First-principles data

wurtzite GaN (P63mc), interstitial Ti, charge +1, spin 3/2, about C3v symmetry, nucleus: Ga with 4 N at 1.92 to 2.04 Å and 1 Ti at 2.56 Å, 2.56 Å from the atom with the most spin, mean of 3 alike by PBEsol on HSE06 geometries (remark: the ground state is unsure; the isotropic part lacks core polarization) -> isotropic ⁶⁹Ga hyperfine coupling a 4.62 MHz, axial ⁶⁹Ga hyperfine coupling b (A∥ = a + 2b) 2.80 MHz
beta-Ga$_2$O$_3$ (C2/m), C$_{O}$–V$_{O}$ complex, charge +1, spin 1/2, on the O site with 3 Ga at a mean 1.91 Å and the O site with 4 Ga at a mean 2.01 Å, about Cs symmetry, nucleus: Ga with 4 O at 1.79 to 2.04 Å, part of the defect, 4.96 Å from the atom with the most spin by r²SCAN on HSE06 geometries (remark: this charge is never the stable one; the isotropic part lacks core polarization; in a test radical the isotropic part was over 25% off the all-electron value) -> isotropic ⁶⁹Ga hyperfine coupling a 0.12 MHz, axial ⁶⁹Ga hyperfine coupling b (A∥ = a + 2b) 0.14 MHz
zinc-blende GaP (F-43m), interstitial Ga, charge 0, spin 1/2, about Cs symmetry, nucleus: Ga with 3 P at 2.38 to 2.62 Å and 4 Ga at 2.67 to 2.76 Å, part of the defect, 2.67 Å from the atom with the most spin by HSE06 hybrid DFT (remark: this charge is never the stable one; the state is in doubt; the isotropic part lacks core polarization) -> isotropic ⁶⁹Ga hyperfine coupling a 10.1 MHz, axial ⁶⁹Ga hyperfine coupling b (A∥ = a + 2b) 16.7 MHz
InGaZnO4 (P2/m), Zn on Ga's site next to Zn on Ga's site, Ga and Zn ordered in rows, charge 0, spin 1, about C2h symmetry, nucleus: Ga with 5 O at 1.86 to 2.20 Å, 3.8 Å from the atom with the most spin, mean of 4 alike by PBEsol on HSE06 geometries (remark: a mean over unlike nuclei or directions; not a gapped ground state in this method; the isotropic part lacks core polarization) -> isotropic ⁶⁹Ga hyperfine coupling a -4.05 MHz, axial ⁶⁹Ga hyperfine coupling b (A∥ = a + 2b) 0.14 MHz
GaAs, O$_{As}$–V$_{Ga}$ complex, charge -1, spin 1/2, about Cs symmetry, nucleus: Ga with 4 As at 2.46 to 2.50 Å, 2.47 Å from the atom with the most spin, mean of 2 alike by r²SCAN on HSE06 geometries (remark: the isotropic part lacks core polarization; in a test radical the isotropic part was over 25% off the all-electron value) -> isotropic ⁶⁹Ga hyperfine coupling a 35.2 MHz, axial ⁶⁹Ga hyperfine coupling b (A∥ = a + 2b) 10.6 MHz